C5Ge4Si3 in P3m1, No. 156; rev-vdW-DF2; average DOS within approximately ±0.4 eV of the Fermi level 0.157 states/eV per atom
Ta5Au in P2/m, No. 10; HSE; average DOS within approximately ±0.4 eV of the Fermi level 0.741 states/eV per atom
ordered LaSn0.5Ge0.5 in Pm, No. 6; r²SCAN; average DOS within approximately ±0.4 eV of the Fermi level 0.725 states/eV per atom; Γ-point frequency of the computational cell's topmost phonon branch 156.7 cm⁻¹; ΔH_mix relative to LaSn (Cmcm) and LaGe (Cmcm) 21.06 meV atom⁻¹
ordered GeS0.4Se1.2Te0.4 in P3m1, No. 156; optB88-vdW; average DOS within approximately ±0.4 eV of the Fermi level 0.446 states/eV per atom
IrGa in Pnma; HISS; average DOS within approximately ±0.4 eV of the Fermi level 0.436 states/eV per atom
HfZr2S2Se2Te2 in Cm; SCAN+rVV10; average DOS within approximately ±0.4 eV of the Fermi level 0.176 states/eV per atom; ΔH_mix relative to Hf3S2Se2Te2 (C2/m) and Zr3S2Se2Te2 (C2/m) -3.726 meV atom⁻¹
Fe3Zn in R-3m, No. 166; r²SCAN; average DOS within approximately ±0.4 eV of the Fermi level 0.688 states/eV per atom; spin polarization P close to the Fermi level -69.70 %; maximum site-projected spin moment 2.727 μ_B
In4AuSb2As3 in Imm2; HSE; average DOS within approximately ±0.4 eV of the Fermi level 0.362 states/eV per atom; ΔH_mix relative to In4AuSb5 (Imm2) and In4AuAs5 (Imm2) 3.409 meV atom⁻¹
La8AgAuAl2 in I4/mmm, No. 139, +3% shear, axes [100] and [001]; r²SCAN; average DOS within approximately ±0.4 eV of the Fermi level 0.963 states/eV per atom; E(ε) − E(0) 2.247 meV atom⁻¹; shearing stress (τ) 0.787 GPa
ordered CeCoSi1.5Ge1.5 in C2, No. 5; r²SCAN; average DOS within approximately ±0.4 eV of the Fermi level 1.447 states/eV per atom; Γ-point frequency of the computational cell's topmost phonon branch 413.0 cm⁻¹; ΔH_mix relative to CeCoGe3 (I4mm) and CeCoSi3 (I4mm) 5.834 meV atom⁻¹
HfGe in P21/m, No. 11; rev-vdW-DF2; average DOS within approximately ±0.4 eV of the Fermi level 0.357 states/eV per atom
ZrPtPdIn in Imm2; LDA; average DOS within approximately ±0.4 eV of the Fermi level 0.585 states/eV per atom
TaNb2Cu6In3 in Cmmm; HSE; average DOS within approximately ±0.4 eV of the Fermi level 0.366 states/eV per atom
IrNi2Cu in P4/mmm; HSE; average DOS within approximately ±0.4 eV of the Fermi level 0.745 states/eV per atom
CaZn2Ga2 in Fmmm, No. 69; optB86b-vdW; average DOS within approximately ±0.4 eV of the Fermi level 0.346 states/eV per atom
HfTa3Ti6Ir2 in R3m, No. 160; vdW-DF3-opt2; average DOS within approximately ±0.4 eV of the Fermi level 0.922 states/eV per atom; ΔH_mix relative to Ta2Ti3Ir (R-3m) and Hf2Ti3Ir (R-3m) 1.094 meV atom⁻¹